{"compound": "SrRuAgP", "space_group": "P4/nmm", "method": "r2SCAN", "unscreened plasma energy of free electrons [eV]": 3.77, "least unscreened plasma energy over polarisations [eV]": 2.34, "lowest plasmon [eV]": 12.82, "plasmonic quality −ε1/ε2 at 633 nm": 0.21, "sunlight absorbed by an opaque piece [%]": 50, "daylight through a 10 nm film [%]": 41}
{"compound": "HfV2Mn3", "space_group": "P4/mmm", "method": "r2SCAN", "remark": "metallic, and in good metals electrons carry most of the heat", "bulk over shear modulus": 1.28, "longitudinal sound speed [km/s]": 4.66, "transverse sound speed [km/s]": 2.88, "mean sound speed [km/s]": 3.18, "Debye temperature [K]": 383, "minimum lattice thermal conductivity [W/(m K)]": 0.95}